Sb2Se2Te in R3m, Ta substituting for Sb (next to 6 Se), 1 in 14 by r2SCAN+rVV10 -> lattice constant a 4.151 angstrom, cell length c 28.91 angstrom, average distance from the dopant site to its 6 nearest neighbors 2.612 angstrom, atomic volume change ΔΩ/Ω_0 -0.652 %
hexagonal lithium peroxide, germanium substituting for lithium (site 2 of 2), 1 out of 16 by DFT (PBEsol) -> lattice constant a 3.029 angstrom, cell length c 8.358 angstrom, average distance from the dopant site to its 6 nearest neighbors 1.952 angstrom, atomic volume change ΔΩ/Ω_0 3.940 %
GaAl2PAs2 in No. 156, cadmium substituting for gallium (next to 1 As and 3 P), 1 out of 8 by r2SCAN meta-GGA -> lattice constant a 3.975 angstrom, cell length c 19.48 angstrom, average distance from the dopant site to its 4 nearest neighbors 2.543 angstrom, atomic volume change ΔΩ/Ω_0 0.888 %
calcium digermanide in No. 164 by r2SCAN meta-GGA -> lattice constant a 3.986 angstrom, cell length c 20.63 angstrom
ordered Hg0.5Zn0.5Se in No. 115 by r2SCAN meta-GGA -> lattice constant a 4.158 angstrom, cell length c 5.995 angstrom
PNF2 in No. 36, tin substituting for phosphorus, 1 out of 8 by r2SCAN+D3(BJ) -> lattice constant a 8.493 angstrom, unit-cell edge length b 5.270 angstrom, cell length c 5.033 angstrom, average distance from the dopant site to its 4 nearest neighbors 1.953 angstrom, atomic volume change ΔΩ/Ω_0 4.886 %
Ni3AuPb6 in No. 12 by r2SCAN meta-GGA -> lattice constant a 7.744 angstrom, unit-cell edge length b 4.459 angstrom, cell length c 13.31 angstrom, density 11.90 g/cm^3, avg. NN distance r_NN 2.751 angstrom, mean nearest-neighbour (NN) distance of lead for a coordination number of 4 2.816 angstrom
MnAl12 in No. 204, titanium substituting for aluminum, 1 out of 24 by r2SCAN meta-GGA -> lattice constant a 7.426 angstrom, average distance from the dopant site to its 11 nearest neighbors 2.764 angstrom, atomic volume change ΔΩ/Ω_0 0.268 %
MgCd2S2Se in Imm2, Bi substituting for Se, 1 in 5 by HSE06 hybrid DFT -> lattice constant a 4.122 angstrom, unit-cell edge length b 4.237 angstrom, cell length c 17.99 angstrom, average distance from the dopant site to its 4 nearest neighbors 2.823 angstrom, atomic volume change ΔΩ/Ω_0 1.962 %
Ti2Ni3Cu in P-3m1 by r2SCAN meta-GGA -> lattice constant a 4.145 angstrom, cell length c 4.995 angstrom, density 7.492 g/cm^3, avg. NN distance r_NN 2.451 angstrom, shortest interatomic distance 2.428 angstrom
Ba5Ga5Sn in No. 187, lead substituting for gallium (3-fold site), 1 out of 20 by r2SCAN meta-GGA -> lattice constant a 6.029 angstrom, cell length c 11.01 angstrom, average distance from the dopant site to its 3 nearest neighbors 2.903 angstrom, atomic volume change ΔΩ/Ω_0 1.116 %
chalcopyrite zinc tin phosphide, bismuth substituting for phosphorus, 1 out of 16 by r2SCAN meta-GGA -> lattice constant a 5.704 angstrom, cell length c 11.40 angstrom, average distance from the dopant site to its 4 nearest neighbors 2.722 angstrom, atomic volume change ΔΩ/Ω_0 2.723 %
brownmillerite dicalcium aluminate, gadolinium substituting for calcium, 1 out of 8 by DFT (PBEsol) -> lattice constant a 14.41 angstrom, unit-cell edge length b 5.392 angstrom, cell length c 5.241 angstrom, average distance from the dopant site to its 7 nearest neighbors 2.439 angstrom, atomic volume change ΔΩ/Ω_0 0.738 %
Sc2MnS4 in No. 12, gold substituting for manganese, 1 out of 4 by r2SCAN meta-GGA -> lattice constant a 13.72 angstrom, unit-cell edge length b 3.705 angstrom, cell length c 6.403 angstrom, average distance from the dopant site to its 6 nearest neighbors 2.658 angstrom, atomic volume change ΔΩ/Ω_0 0.848 %
Pb4Cd2SnTe7 in Cm, Sb substituting for Pb (site 2 of 4), 1 in 12 by DFT (PBEsol) -> lattice constant a 7.715 angstrom, unit-cell edge length b 4.439 angstrom, cell length c 25.50 angstrom, average distance from the dopant site to its 6 nearest neighbors 3.094 angstrom, atomic volume change ΔΩ/Ω_0 -0.393 %
barium triselenide in No. 18, bromine substituting for selenium (site 2 of 3), 1 out of 24 by r2SCAN meta-GGA -> lattice constant a 8.719 angstrom, unit-cell edge length b 10.80 angstrom, cell length c 5.304 angstrom, ⟨d_NN⟩ at the dopant site 3.203 angstrom, atomic volume change ΔΩ/Ω_0 0.879 %
Cr6AlP in No. 200, selenium substituting for phosphorus, 1 out of 4 by r2SCAN meta-GGA -> lattice constant a 4.508 angstrom, average distance from the dopant site to its 12 nearest neighbors 2.551 angstrom, atomic volume change ΔΩ/Ω_0 1.033 %
Zr2Ti4NbN7 in No. 166, tin substituting for titanium (site 2 of 2), 25% Sn doping by r2SCAN meta-GGA -> lattice constant a 3.118 angstrom, cell length c 58.90 angstrom, average distance from the dopant site to its 6 nearest neighbors 3.013 angstrom, atomic volume change ΔΩ/Ω_0 13.53 %
δ′-Ti2N in I41/amd, Ge substituting for Ti, 1 in 20 by r2SCAN meta-GGA -> lattice constant a 4.134 angstrom, cell length c 8.899 angstrom, average distance from the dopant site to its 3 nearest neighbors 2.436 angstrom, atomic volume change ΔΩ/Ω_0 0.796 %
Bi2MoO6 in P42/mnm, Nb substituting for Mo, 1 in 4 by r2SCAN meta-GGA -> lattice constant a 5.047 angstrom, cell length c 10.24 angstrom, average distance from the dopant site to its 6 nearest neighbors 2.007 angstrom, atomic volume change ΔΩ/Ω_0 0.118 %
Ga4SnSb2Te in No. 42 by DFT (PBEsol) -> lattice constant a 8.700 angstrom, unit-cell edge length b 26.03 angstrom, cell length c 12.33 angstrom, density 5.487 g/cm^3, avg. NN distance r_NN 2.634 angstrom, mean nearest-neighbour (NN) distance of tellurium for a coordination number of 4 2.755 angstrom
InAl5Sb6 in No. 6 by r2SCAN meta-GGA -> lattice constant a 7.643 angstrom, unit-cell edge length b 4.417 angstrom, cell length c 10.81 angstrom, angle β between the conventional lattice vectors a and c 90.02 °
Ti3Cr2C2N3 in No. 166 by r2SCAN meta-GGA -> lattice constant a 3.016 angstrom, cell length c 36.02 angstrom
Hf3Zr2TiN6 in P-3m1, B substituting for N (site 3 of 3), 1 in 24 by r2SCAN meta-GGA -> lattice constant a 3.194 angstrom, cell length c 15.64 angstrom, average distance from the dopant site to its 6 nearest neighbors 2.221 angstrom, atomic volume change ΔΩ/Ω_0 0.723 %